DFT results

In7P2Sb5 (P1, No. 1), germanium substitutional on antimony (Ge_Sb) (site 5 of 5), 1 out of 10
functional: PET-MAD-S 1.6 (machine-learned potential)
substitutional energy: 0.72 eV

In4Y3Sr (P4/mmm, No. 123), neutral vacant indium site (Va_In), 32-atom supercell, referenced to the pure elements
functional: HSE06
remark: doubtful: it includes the strain energy of another functional's geometry
E_f: 1.32 eV